Calculated properties

According to r2SCAN, Sc5Ge4 (Pnma) (at 600 K) has a cubic force at classical thermal amplitudes (% of harmonic) of 24, a four-phonon scattering as a percentage of all scattering of heat-carrying phonons of 11 and a percentage of lattice thermal conductivity from wave-like tunnelling of 27.
According to r2SCAN, ZnIn2SnO6 (R3) (600 K) has a cubic force at classical thermal amplitudes (% of harmonic) of 22, a four-phonon scattering as a percentage of all scattering of heat-carrying phonons of 15 and a percentage of lattice thermal conductivity from wave-like tunnelling of 15.